Simulation summary

monoclinic Ba<sub>2</sub>Y(BO<sub>3</sub>)<sub>2</sub>Cl (No. 11) by r²SCAN -> rms vibrational amplitude of barium along a single axis at T = 298 K 0.099 Å, rms vibrational amplitude of yttrium along a single axis at T = 298 K 0.073 Å, rms vibrational amplitude of boron along a single axis at T = 298 K 0.084 Å, rms vibrational amplitude of oxygen along a single axis at T = 298 K 0.105 Å, rms vibrational amplitude of chlorine along a single axis at T = 298 K 0.143 Å